Calculated properties

crystal; space group; system; theory; remark; result
diamond-cubic Ge; #227; carbon on a lattice site neighboring a fluorine interstitial defect (C_Ge–Fᵢ), at the measured lattice, charge +1, atom: Ge with 1 F at 1.88 Å, 1 C at 2.03 Å and 2 Ge at 2.49 Å, 1.9 Å from the defect; PBEsol ΔSCF on r2SCAN geometries; "such values missed their lab check; one k-point can split like atoms by about 0.3 eV; less sure, as charge may have moved towards the hole"; ΔE_B(Ge 2p) relative to the perfect crystal 1.11 eV
the reaction CH2NCH* → CHNCH* + H* on Si-terminated tetragonal MoSi2(112); -; -; RPBE//rev-vdW-DF2; "the surface itself rearranges; the barrier may be too low, as DFT didn't follow the whole path"; activation energy from the adsorbed reactant 1.55 eV
the gas-phase reaction SiH2(NHtBu)2 + NH3 → SiH(NH2)(NHtBu)2 + H2; -; -; ωB97M-V//PBE0-D3(BJ); -; "reaction enthalpy at 298 K -56.7 kJ mol⁻¹; reaction free energy at 298 K and 1 bar -46 kJ mol⁻¹; reaction free energy at 500 K and 1 bar -39 kJ mol⁻¹; reaction free energy at 700 K and 1 bar -34 kJ mol⁻¹"
capacitor at V = 0 (film: wurtzite Al₀.₆₇Sc₀.₃₃N (0001), both electrodes: TiN (111) with Ti termination); -; 8 cation planes thick, ordered alloy with zigzag chains of the rarer cation, rock-salt TiN strained to fit the film, abrupt single-domain model, with 1/3 N removed for each outermost cation at its top interface, polarized toward the top interface, at the interface that the polarization points toward; r2SCAN+rVV10; "not checked against measurements; the electrode is strained by up to 5.6%"; "areal density of Sc(film)–Ti(electrode) contacts 21.7 per nm²; shortest distance from a film scandium atom to an electrode titanium atom 2.75 Å; ⟨d⟩ of Sc(film)–Ti(electrode) contacts 3.64 Å; areal density of Al(film)–Ti(electrode) contacts 21.7 per nm²; shortest distance from a film aluminum atom to an electrode titanium atom 2.91 Å; ⟨d⟩ of Al(film)–Ti(electrode) contacts 2.93 Å"
reaction ScI₃* + H* → ScI₂* + HI* on the Al/Sc-terminated Al₃Sc(111) surface; -; -; r2SCAN+rVV10//rev-vdW-DF2; this method puts whole depositions too far uphill; reaction energy at infinite separation of the adsorbed species 2.62 eV
gas-phase reaction C6H5NH2 + Si(O)(OSiH3)2 → Si(OH)(OSiH3)2(NHC6H5); -; "second reactant: a molecular model of a silanone, which is an Si=O; surface modeled: silica"; transition-state theory with Eckart tunneling on ωB97M-V//ωB97X-D3(BJ); "not checked against measurements; in ωB97M-V at 300 °C it's limited by collisions, so only an upper bound; overstated, as the saddle lies below the reactants"; "log₁₀ of the second-order rate constant (cm³ molecule⁻¹ s⁻¹) in the infinite-pressure limit at 100 °C -9.5; log₁₀ of the second-order rate constant (cm³ molecule⁻¹ s⁻¹) in the infinite-pressure limit at 200 °C -9.5; log₁₀ of the second-order rate constant (cm³ molecule⁻¹ s⁻¹) in the infinite-pressure limit at 300 °C -9.5; log₁₀ of the second-order rate constant (cm³ molecule⁻¹ s⁻¹) in the infinite-pressure limit at 400 °C -9.8"
gaseous CF2=C=CF2; -; name: tetrafluoroallene; PBE0-D3(BJ)//ωB97X-D3(BJ); -; "IP_vert 10.86 eV; first adiabatic ionization energy 9.92 eV"
gas-phase dissociative ionization e⁻ + Me2S → SMe⁺ + CH3 + 2 e⁻; -; parent molecule: dimethyl sulfide; CCSD(T)//ωB97X-D3(BJ); not checked against measurements; minimum energy thermochemically required for the reaction at 0 K 12.29 eV
SiGe (space group F-43m) doped with B to 1.5×10²¹ cm⁻³ (6.25% substitution of Si); -; ordered alloy, periodic array of neutral dopants, at the undoped r2SCAN lattice, no spin-orbit coupling; LAK on r2SCAN geometries; not checked against measurements; "E_VBM − E_F (pristine host, rigid bands, equal hole concentration) 0.442 eV; density of states at the Fermi energy for a rigid-band model of the pristine host with equal hole density 5.6e+21 per eV per cm³"
polar orthorhombic (Pca21) ZrO2 with Gd on 6.25% of the cation sites and compensating vacancies on 1.56% of the O sites; -; (001) film at +3% biaxial strain, one quasi-random Zr30Gd2O63 cell, lowest unconstrained path found for polarization reversal in 32 formula units; r2SCAN; "not checked against measurements; the path passes a structure below both polar states"; polarization switching barrier 1.5 meV per formula unit
zinc-blende GaSb; F-43m; Y on Ga's site; HSE06; -; stable dopant charge state q (the only one) 0.00 e
intermetallic NiAl; #221; Mn in solid solution, rich limits set by the pure elements or spontaneous vacancies, ignoring other compounds; r2SCAN; "this method missed its lab check; this route is in doubt"; "equilibrium activation energy for diffusion by the Ni vacancy mechanism, relative to its most stable site (Ni-rich limit) 5.59 eV; activation energy for Ni-vacancy-mediated diffusion at equilibrium under Al-rich conditions, referenced to the most stable site 2.78 eV"
NH₃* dissociation to NH₂* + H* on Cl/Mo(110) with 5.3 Cl atoms/nm²; -; 1.12 nm² cell; r2SCAN+rVV10//rev-vdW-DF2; not checked against measurements; reaction energy at infinite separation of the adsorbed species -0.62 eV
free-standing (100) film of 6 cation layers cut from body-centred tetragonal (P42/mnm) GaN; -; indexed on a 5.5 × 5.5 × 3.2 Å cell, 2×1 cell, with 2 H2O taken up on each face per 35 Å² cell; r2SCAN+rVV10; not checked against measurements; "average metal–nitrogen bond distance for surface N bonded to 3 cations 1.89 Å; mean QTAIM charge of surface N with 3 nearest-neighbour cations -1.60 e; average metal–nitrogen bond distance for surface N bonded to 4 cations 1.96 Å; mean QTAIM charge of surface N with 4 nearest-neighbour cations -1.63 e; mean d(M–NH₃) for surface NH₃ bonded to 1 cation 2.05 Å; mean net Bader charge of NH₃ attached to 1 cation at the surface 0.11 e"
amorphous SiO2 with 4.1 OH per nm²; -; "reaction [C11H19O2]* + RuO4 → [C11H19O2]O2RuO2* at a full inhibitor layer of 2,2,6,6-tetramethyl-3,5-heptanedione (enol) (bound by Hthd + OH* → C11H19O2* + H2O; 1.4 per nm²), 1.45 nm² cell, gas at 10 Pa"; transition-state theory on optB88-vdW//r2SCAN+rVV10; "not checked against measurements; one patch of a glass that a learned potential made; the reference layer relaxed to a lower form; the slab has a lower form; with estimated vibrations"; "Arrhenius E_a of the reaction from the adsorbed state at 250 °C 0.55 eV; base-10 logarithm of the unimolecular rate constant from the adsorbed state in s⁻¹ at 250 °C 6.4; log10(k_rev/s⁻¹) at 250 °C 2.4; log10 of the one-way (forward) rate per site in s⁻¹ at 250 °C, with no reverse reaction -0.7"
bare (1̄11) surface of monoclinic HfO₂; -; "surface Hf atom (bonded to 6 O, and to O of the adsorbate; 0.8 Å below the adsorbate-free surface's top heavy atom; one of 2 alike) beside reacted hexafluoroacetylacetone (enol) (split into C5HF6O2 (on Hf) and H (on O)), coverage 0.76 per nm²"; PBEsol ΔSCF on r2SCAN+rVV10 geometries; "its lab check passed, but had no case like this; other products may be lower; less sure for a transition metal in a compound"; Hf 4f7/2 core-level shift with respect to the substrate line -0.14 eV
CaF₂(111); -; reaction Ca* + F* + CH3COOH(g) → Ca(CH3COO)* + HF(g) at a top Ca atom (originally bonded to 7 F), 1.52 nm² cell; rev-vdW-DF2//r2SCAN+rVV10; not checked against measurements; reaction energy of ligand uptake 0.18 eV
reaction (CF₃)₂CHOH(g) + e⁻ → CF₃CHOH(g) + CF₃⁻(g); -; parent molecule: hexafluoroisopropanol; CCSD(T)//ωB97X-D3(BJ); not checked against measurements; minimum energy thermochemically required for the reaction at 0 K 2.12 eV
surface reaction AlH₃Br* → AlH₂Br* + H* on the Al-terminated γ-TiAl(110) surface; -; -; RPBE//rev-vdW-DF2; "this method puts whole depositions too far uphill; a bond is so stretched that an adsorbate may be little more than its pieces"; reaction energy at infinite separation of the adsorbed species -0.22 eV
gas-phase reaction Ta(OtBu)5 + NH3 → Ta(NH2)(OtBu)4 + tBuOH; -; -; r2SCAN-D4//PBE0-D3(BJ); "not checked against measurements; the saddle lies below the separated products; the barrier from the reactants' complex may be much higher"; enthalpy of activation at 298 K (one step, relative to separated reactants) 10.7 kJ mol⁻¹
the reaction RhO(Me-amd)* → Rh(Me-amd)* + O* on Rh(111); -; Me-amd: N,N'-dimethylacetamidinate; harmonic transition-state theory on r2SCAN+rVV10//rev-vdW-DF2; "the same calculation in rev-vdW-DF2 missed its lab check on barriers; the slab's lower magnetic state isn't used"; "base-10 logarithm of the forward reaction rate constant in s⁻¹ at 200 °C 9.3; base-10 logarithm of the forward reaction rate constant in s⁻¹ at 300 °C 10.0; base-10 logarithm of the forward reaction rate constant in s⁻¹ at 400 °C 10.5; log10 of the reverse reaction rate per site in s⁻¹ at unit coverages and 300 °C 11.1"
Al substituting for Cu at the (211) twin boundary in θ-CuAl2; -; 1.36 solute atoms per nm²; PBEsol; "not checked against measurements; may include another fault beside the boundary"; segregation energy relative to the equivalent site in bulk CuAl₂ (negative if bound), most stable site -0.38 eV
wurtzite AlN with Mg on 4.17% of the cation sites and V on 2.08% of the cation sites; -; stress-free, one quasi-random Al45Mg2VN48 cell; PBEsol; -; c-axis longitudinal speed of sound under open-circuit conditions 10.49 km s⁻¹
ordered Ga₀.₁₂₅Al₀.₈₇₅N; #8; chromium on the gallium site (Cr_Ga), an ordered alloy; HSE06; "less sure for a partly filled d or f shell; the host's gap may be too narrow; this method missed its lab check"; "donor level (+/0) above E_v 2.45 eV; donor level (+/0) below E_c 2.78 eV; acceptor level (0/-) above E_v 3.53 eV; acceptor level (0/-) below E_c 1.70 eV"
freestanding (1̄01)-oriented monoclinic ZrO₂ (P21/c) thin film with a thickness of 5 cation layers; -; bare; r2SCAN+rVV10; not checked against measurements; "average bond length in cation layer 1 from the surface (averaged over both surfaces) 2.043 Å; average bond length in cation layer 2 from the surface (averaged over both surfaces) 2.138 Å; average bond length in cation layer 3 from the surface (averaged over both surfaces) 2.175 Å"
the gas-phase protolysis TiF4 + HN(CH3)2 → Ti(N(CH3)2)F3 + HF; -; -; PW6B95-D3(BJ)//ωB97X-D3(BJ); "the same calculation in ωB97M-V missed its lab check on activation energies; the saddle lies below the separated products"; singlet TS enthalpy relative to isolated reactants (T = 298 K) 59.9 kJ mol⁻¹
amorphous In-Ga-Zn oxide (In:Ga:Zn = 2:1:3); -; "Zn atom (neighbours O at 1.95, 1.98, 2.01 and 2.06 Å; H at 1.88 Å; nearest metal Zn at 2.87 Å; 1.88 Å from the defect) at interstitial H (charge 0; as H on metal; nearest metals Zn at 1.8 Å, Zn at 1.9 Å, Zn at 2.6 Å, Ga at 2.6 Å and Zn at 3.0 Å)"; r2SCAN; "a learned potential made the glass; the structure isn't a minimum in HSE06; the isotropic part lacks core polarization; this form is never the stable one in HSE06"; "isotropic ⁶⁷Zn hyperfine coupling constant -35.0 MHz; ⁶⁷Zn hyperfine coupling A_xx (smallest-magnitude principal value) -23.2 MHz; principal ⁶⁷Zn hyperfine coupling constant of intermediate magnitude -37.5 MHz; principal value of A(⁶⁷Zn) with the largest magnitude -44.4 MHz"
CH₂CO on the Si-terminated IrSi(011) surface (axes b < a < c); -; -; optB88-vdW//rev-vdW-DF2; the same calculation in rev-vdW-DF2 missed its lab check; "adsorption energy E_ads (negative = bound) -1.93 eV; formation energy w.r.t. CH₄(g) + H₂O(g) + H₂(g) 1.85 eV"
CHC adsorbed on Ir(111); -; 1.03 nm² cell; rev-vdW-DF2; "the surface itself rearranges; at best metastable in rev-vdW-DF2; a forced packing, past saturation"; average formation energy per adsorbate at a coverage of 9.7 nm⁻², relative to gas-phase CH₄ and H₂ 3.68 eV
aqueous cleavage of the Si-O bond of Si(OH)3-OC2H5 (a cluster model of deposited SiO2) by F⁻; -; 3 further explicit waters, etchant at 1 mol/L, associative path; DLPNO-CCSD(T)/CBS//B3LYP-D4 plus ωB97M-V/SMD solvation; this method missed its lab check; "effective activation Gibbs energy at 25 °C (maximum rise above the lowest preceding minimum, reactants included) 77.8 kJ mol⁻¹; per-bond log10 TST rate (rate in s⁻¹) for 1 M etchant at T = 25 °C -0.8"
sphalerite ZnSe; -; germanium on the selenium site (Ge_Se); HSE06; -; luminescence band width at 300 K for capture of a hole by the defect with charge -1 0.36 eV
bixbyite In₂O₃; #206; copper on the indium site (Cu_In), charge 0, spin 1, on the In site with 6 O at a mean 2.18 Å, about S6 symmetry, nucleus: In with 6 O at 2.13 to 2.22 Å, 3.3 Å from the atom with the most spin, mean of 6 alike; DD-PBE0 on HSE06 geometries; the isotropic part lacks core polarization; "Fermi contact hyperfine parameter a of ¹¹⁵In -31.6 MHz; b(¹¹⁵In) (A∥ = a + 2b) 0.20 MHz"